InScO3 (R-3, #148), p-type carriers by HSE06 + SOC => thermopower at 600 K for a doping level of 1e+18 cm⁻³ 849 μV/K, thermopower at 600 K for a doping level of 1e+19 cm⁻³ 651 μV/K, thermopower at 600 K for a doping level of 1e+20 cm⁻³ 453 μV/K, thermopower at 600 K for a doping level of 1e+21 cm⁻³ 256 μV/K
YScB2O6 (R-3, #148), free carriers (electrons) by r2SCAN + SOC => thermopower at 600 K for a doping level of 1e+18 cm⁻³ -751 μV/K, thermopower at 600 K for a doping level of 1e+19 cm⁻³ -553 μV/K, thermopower at 600 K for a doping level of 1e+20 cm⁻³ -356 μV/K, thermopower at 600 K for a doping level of 1e+21 cm⁻³ -167 μV/K
GaAuBa (P213, #198), p-type carriers by r2SCAN + SOC (remark: The undoped crystal's own electrons and holes change the coefficient by 10 μV/K or more up to 10²¹ per cm³ at 300 K, up to 10²¹ at 600 K and up to 10²¹ at 900 K, and the second set's often at heavier doping and lower temperature too. Those values hang on the overlap, and on giving electrons and holes the same relaxation time. r2SCAN can close a real gap. HSE06 gives these bands no gap) => thermopower at 600 K for a doping level of 1e+18 cm⁻³ 24 μV/K, thermopower at 600 K for a doping level of 1e+19 cm⁻³ 25 μV/K, thermopower at 600 K for a doping level of 1e+20 cm⁻³ 26 μV/K, thermopower at 600 K for a doping level of 1e+21 cm⁻³ 34 μV/K
Ca2Sb2S5 (P21/c, #14), p-type carriers by r2SCAN + SOC => thermopower at 600 K for a doping level of 1e+18 cm⁻³ 582 μV/K, thermopower at 600 K for a doping level of 1e+19 cm⁻³ 384 μV/K, thermopower at 600 K for a doping level of 1e+20 cm⁻³ 196 μV/K, thermopower at 600 K for a doping level of 1e+21 cm⁻³ 66 μV/K